First-principles data

Calculations on the reaction Si-O + HBr → Si-Br + H-O of one molecule with one Si-O bond in methyl-terminated OSG (SiCOH) with Me/Si ≈ 0.33 (Si30C10O55H30 cell) (molecular precursor state at one scissile bond of 1.65 Å, chosen for a low-energy TS, Si to be attacked linked to 3 O and 1 C, leaving-group O linked to 2 Si at 122° to that bond) with r2SCAN+rVV10 (remark: the glass is a bond-switching model) yield a r(Si_attacked–O_leaving) of 1.67 Å, a separation between the Si under attack and the incoming molecule's Br of 4.31 Å, an internuclear distance r from the transferred H to the Br of the attacking molecule of 1.44 Å and a distance d(O–H) between the leaving and transferred atoms of 2.01 Å.